Calculated properties

formula  system  method  remark  indium-115 isotropic HFC constant [MHz]  anisotropic ¹¹⁵In hyperfine interaction constant b (A∥ = a + 2b) [MHz]
bixbyite indium(III) oxide  (Si_In–N_O) defect complex, charge +3, spin 1/2, on the In site with 6 O at a mean 2.19 Å, about C1 symmetry, nucleus: In with 6 O at 2.12 to 2.31 Å, 3.21 Å from the atom with the most spin  HSE  the isotropic part lacks core polarization  72.2  6.45